First-principles data

PBEsol ΔSCF on r2SCAN+rVV10 geometries gives a surface Ni atom (bonded to 9 Ni, and to Zn of the adsorbate; level with the adsorbate-free surface's top heavy atom; one of 3 alike) beside the adsorbed product of the step ZnEt2 → ZnEt* + Et* on Ni(111) (clean surface) (adsorption density 1.20 nm⁻²) (remark: its lab check passed, but had no case like this; the product may have lower forms; about the mean of a spin-split line) a XPS chemical shift of Ni 2p3/2 from the substrate component of -0.20 eV.